CoFe2Mn2 [I4/mmm], Re incorporated on the Mn sublattice, site fraction 1/10 | PET-OMat-S (machine-learned potential) | substitutional energy -0.03 eV
Ca2PtP, (010) film, about 9 Å thick (on the ordered crystal's own axes) | DFT-HSE06 | calculated bandgap energy 0.00 eV
Al8Ni2PtIrRu4 [Fmm2] | DFT-HSE06 (remark: doubtful: it includes the strain energy of another functional's geometry) | enthalpy of formation -0.99 eV per atom
Au2BaSiSe4 [I222], neutral Se vacancy defect, calculated in a cell of 32 atoms | DFT-HSE06 | calculated largest energy gap near the Fermi level 1.829 eV | calculated energy separation between the highest filled and lowest empty states 1.829 eV
Sr2Sb2O4BrCl [Pm] | DFT-HSE06 | calculated bandgap energy 4.43 eV
Rh3Ca2P [R-3m], neutral P vacancy defect, 24-atom simulation cell, with respect to the elemental phases | DFT-PBEsol | formation energy E_f 4.10 eV
NiRh2Ta [P4/mmm], neutral Rh-on-Ni antisite, calculated in a cell of 32 atoms | DFT-HSE06 | density of states within about 0.4 eV of the Fermi energy 0.506 states/eV per atom
In5PAs4 [I4/mmm] | DFT-r2SCAN | a 3.985 Å | cell length c 28.34 Å | ρ_calc 6.675 g/cm³ | avg. NN distance r_NN 2.795 Å | minimum nearest-neighbour distance 2.745 Å
Al5GaN5P [R3] | DFT-HSE06 | calculated bandgap energy 3.50 eV
Ni8Nb [I4/mmm] | DFT-r2SCAN (remark: doubtful) | cell volume per atom 11.2 Å³/atom
AlFe2Hf [Immm] | DFT-HSE06 (remark: doubtful: the cell isn't fully relaxed) | calculated bandgap energy 0.00 eV
Ga2Zn2Pt2Sc [R-3m], (0001) facet, slab thickness = 6.9 Å | DFT-PBEsol | density of states within about 0.2 eV of the Fermi energy 0.502 states/eV per atom